r²SCAN gives interstitial silicon (Si_i) in α-quartz SiO2 (charge state +4) (remark: such values missed their lab check; an unsure alignment) an initial-state O 1s binding-energy shift from the perfect crystal (mean over 2 atoms 1.9 Å from the defect's centre, the lower in value of 2 sorts there) of 3.72 eV, an initial-state O 1s binding-energy shift from the perfect crystal (one atom 1.9 Å from the defect's centre, the higher in value of 2 sorts there) of 3.85 eV, an initial-state O 1s binding-energy shift from the perfect crystal (one atom 2.0 Å from the defect's centre) of 3.78 eV, an initial-state O 1s binding-energy shift from the perfect crystal (one atom 3.6 Å from the defect's centre) of 3.14 eV, an initial-state O 1s binding-energy shift from the perfect crystal (mean over 2 atoms 3.8 Å from the defect's centre, the lower in value of 2 sorts there) of 5.60 eV and an initial-state O 1s binding-energy shift from the perfect crystal (mean over 2 atoms 3.8 Å from the defect's centre, the higher in value of 2 sorts there) of 5.67 eV.

r²SCAN gives a nitrogen interstitial defect (N_i) in sapphire (Al2O3) (charge state -1) (remark: such values missed their lab check) an initial-state O 1s binding-energy shift from the perfect crystal (one atom 1.5 Å from the defect's centre) of -0.59 eV, an initial-state O 1s binding-energy shift from the perfect crystal (one atom 2.4 Å from the defect's centre) of -0.46 eV, an initial-state O 1s binding-energy shift from the perfect crystal (one atom 2.5 Å from the defect's centre) of -0.86 eV, an initial-state O 1s binding-energy shift from the perfect crystal (mean over 2 atoms 2.6 Å from the defect's centre) of -0.49 eV, an initial-state O 1s binding-energy shift from the perfect crystal (one atom 2.7 Å from the defect's centre, the lower in value of 2 sorts there) of -0.50 eV and an initial-state O 1s binding-energy shift from the perfect crystal (one atom 2.7 Å from the defect's centre, the higher in value of 2 sorts there) of -0.44 eV.

r²SCAN predicts that a complex of substitutional fluorine on the oxygen site and substitutional nitrogen on the oxygen site (F_O–N_O) in baddeleyite-type HfO2 (defect charge 0, O sites with CN = 3 (host O–Hf 2.04–2.14 Å) and CN = 4 (host O–Hf 2.14–2.25 Å)) (remark: such values missed their lab check) has an initial-state O 1s binding-energy shift from the perfect crystal (one atom 3.5 Å from the defect's centre) of 0.08 eV, an initial-state O 1s binding-energy shift from the perfect crystal (one atom 3.8 Å from the defect's centre) of 0.18 eV, an initial-state O 1s binding-energy shift from the perfect crystal (one atom 4.7 Å from the defect's centre) of -0.18 eV, an initial-state O 1s binding-energy shift from the perfect crystal (one atom 5.0 Å from the defect's centre) of 0.20 eV and an initial-state O 1s binding-energy shift from the perfect crystal (one atom 5.2 Å from the defect's centre) of 0.16 eV.

r²SCAN predicts that a complex of substitutional nitrogen on the oxygen site and a vacant oxygen site (N_O–Va_O) in β-Ga2O3 (space group C2/m) (charge +1, on the Ga site with 4 O at 1.84 to 1.87 Å, the O site with 4 Ga at 1.87 to 2.08 Å and the O site with 4 Ga at 1.87 to 2.08 Å) (remark: such values missed their lab check) has an initial-state O 1s binding-energy shift from the perfect crystal (one atom 3.3 Å from the defect's centre, the lower in value of 2 sorts there) of 0.47 eV, an initial-state O 1s binding-energy shift from the perfect crystal (one atom 3.3 Å from the defect's centre, the higher in value of 2 sorts there) of 0.54 eV, an initial-state O 1s binding-energy shift from the perfect crystal (one atom 4.1 Å from the defect's centre) of 1.07 eV and an initial-state O 1s binding-energy shift from the perfect crystal (one atom 4.4 Å from the defect's centre) of 0.46 eV.

r²SCAN predicts that a vacant gallium site (Va_Ga) in InGaZnO4 (space group P2/m) (row-ordered Ga/Zn, charge state -3) (remark: such values missed their lab check) has an initial-state O 1s binding-energy shift from the perfect crystal (one atom 2.1 Å from the defect's centre, the lower in value of 2 sorts there) of -2.09 eV, an initial-state O 1s binding-energy shift from the perfect crystal (one atom 2.1 Å from the defect's centre, the higher in value of 2 sorts there) of -1.90 eV, an initial-state O 1s binding-energy shift from the perfect crystal (mean over 2 atoms 2.2 Å from the defect's centre) of -2.12 eV and an initial-state O 1s binding-energy shift from the perfect crystal (one atom 2.7 Å from the defect's centre) of -1.53 eV.

r²SCAN predicts that substitutional tungsten on the zirconium site (W_Zr) in monoclinic ZrO2 (charge state +2) (remark: such values missed their lab check) has an initial-state O 1s binding-energy shift from the perfect crystal (one atom 2.2 Å from the defect's centre, the higher in value of 2 sorts there) of 0.72 eV and an initial-state O 1s binding-energy shift from the perfect crystal (one atom 3.7 Å from the defect's centre) of 0.32 eV.

r²SCAN gives substitutional tin on the hafnium site (Sn_Hf) in hafnon (HfSiO4) (charge state 0) (remark: such values missed their lab check) an initial-state O 1s binding-energy shift from the perfect crystal (mean over 4 atoms 2.1 Å from the defect's centre) of 0.23 eV and an initial-state O 1s binding-energy shift from the perfect crystal (mean over 4 atoms 2.3 Å from the defect's centre) of -0.02 eV.

r²SCAN predicts that substitutional carbon on the oxygen site (C_O) in ordered Hf0.5Zr0.5O2 (space group Pc) (-2 charge state, polar o-phase, Hf and Zr ordered on alternate (001) planes, O site with O–Hf = 2.12–2.24 Å (×2) and O–Zr = 2.15–2.26 Å (×2)) (remark: such values missed their lab check) has an initial-state O 1s binding-energy shift from the perfect crystal (one atom 3.4 Å from the defect's centre) of -0.31 eV, an initial-state O 1s binding-energy shift from the perfect crystal (one atom 3.6 Å from the defect's centre, the lower in value of 2 sorts there) of -0.34 eV, an initial-state O 1s binding-energy shift from the perfect crystal (one atom 3.6 Å from the defect's centre, the higher in value of 2 sorts there) of -0.23 eV, an initial-state O 1s binding-energy shift from the perfect crystal (one atom 3.7 Å from the defect's centre) of -0.42 eV, an initial-state O 1s binding-energy shift from the perfect crystal (one atom 4.2 Å from the defect's centre) of -0.44 eV and an initial-state O 1s binding-energy shift from the perfect crystal (one atom 4.3 Å from the defect's centre) of -0.43 eV.

r²SCAN gives Sn on In's site next to interstitial F in bixbyite In2O3 (space group Ia-3) (charge 0, on the In site with 6 O at 2.18 Å) (remark: such values missed their lab check) an initial-state O 1s binding-energy shift from the perfect crystal (one atom 3.4 Å from the defect's centre) of 0.33 eV, an initial-state O 1s binding-energy shift from the perfect crystal (one atom 3.7 Å from the defect's centre) of -0.49 eV, an initial-state O 1s binding-energy shift from the perfect crystal (one atom 4.0 Å from the defect's centre) of -0.53 eV and an initial-state O 1s binding-energy shift from the perfect crystal (one atom 4.1 Å from the defect's centre) of 0.46 eV.